Calculated properties

HSE06 predicts that a Si dangling bond (backed by three N) with added F near the interface of Si3N4 on GaN(1-100) (5.0 Å into the amorphous Si3N4 from interface 2) (remark: one site in one model; shallow levels aren't counted; a lower structure may be missing) has a stable charge across the gap of GaN of 0.00 e.

r2SCAN predicts that an Ga3-coordinated S that takes the place of an N dangling-bond atom near the interface of HfO2 deposited on GaN(0001) (N-face GaN(000-1)/HfO2, interface no. 2, 1.2 Å on the GaN side) (remark: one site in one model; shallow levels aren't counted) has a stable charge across the gap of GaN of 0.00 e.

r2SCAN predicts that Ga_Si near the SiO2/GaN heterointerface on the polar faces (GaN(000-1)/a-SiO2, N face, interface 2, 3.8 Å into a-SiO2, site coordinated by 4 O) (remark: one site in one model; shallow levels aren't counted) has a stable charge across the gap of GaN of -1 e.

HISS predicts that Ga on Al's site near the interface of Al2O3 on GaN(0001) (1.7 Å into the amorphous Al2O3 from interface 1, the Ga face, (0001), of GaN against Al2O3, at a site bonded to 5 O) (remark: one site in one model; shallow levels aren't counted; includes a wider rearrangement of the stack) has a stable charge across the gap of GaN of 0.00 e.